MgGa2Se4 (I-4) by r²SCAN -> effective mass of electrons 0.21 m0